Computed values

r²SCAN run on monoclinic Ba(ClO4)2 (C2/m, No. 12) finished: density ρ = 3.61 g/cm³, atomisation energy per atom = 3.23 eV atom⁻¹ [lab value: Ba(ClO4)2 (hexagonal): density 3.681 g/cm³ (298 K)]